{"compound": "ZrNiCu4", "space_group": "F-43m", "method": "DFT (LDA)", "remark": "doubtful: it includes the strain energy of another functional's geometry", "enthalpy of formation [eV per atom]": -0.2}
{"compound": "BaZnGe", "space_group": "P6_3/mmc, No. 194", "system": "(11-20) facet, 6.6 Å thick", "method": "DFT (r2SCAN)", "E_vac − EF [eV]": 3.3}
{"compound": "TlI3", "space_group": "Pnma, No. 62", "system": "(010) facet, 15.5 Å thick", "method": "SOGGA", "remark": "doubtful: it includes the strain energy of another functional's geometry", "E_surf [J m⁻²]": 0.1}
{"compound": "Mg3MoN4", "space_group": "C2/m, No. 12", "method": "DFT (PBEsol)", "enthalpy of formation [eV per atom]": -0.9}
{"compound": "B1 PbTe", "system": "Mn_Pb, 1 out of 16", "method": "hybrid DFT (HSE06)", "net spin magnetization integrated over the cell [μB]": 5, "maximum site-projected spin moment [μB]": 4.722}
{"compound": "Ti3Nb3Ge4", "space_group": "Amm2, No. 38", "system": "neutral v_Ge (site 2 of 3), 40-atom supercell, referenced to the pure elements", "method": "hybrid DFT (HSE06)", "remark": "doubtful: it includes the strain energy of another functional's geometry", "defect formation energy [eV]": 3.3}
{"compound": "MgLaCu2Si2", "space_group": "C2/m", "system": "neutral Mg-on-Si antisite, 24-atom cell", "method": "hybrid DFT (HSE06)", "average DOS within approximately ±0.4 eV of the Fermi level [states/eV per atom]": 0.263}
{"compound": "Ga3AlPAs3", "space_group": "P3m1, No. 156", "system": "(11-20) facet, 4.0 Å thick", "method": "hybrid DFT (HSE06)", "E_surf [J m⁻²]": 0.5}